DFT (r2SCAN) predicts that magnesium at the Σ11 (332)[1-10] symmetric tilt boundary of body-centered cubic Mo (most stable site, one solute atom per 0.93 nm²) has a d_min(Mg-Mo) at the Mg solute of 2.78 Å, a q_Bader of the Mg solute of 1.56 e and a Mg solute Voronoi volume of 17.7 Å^3.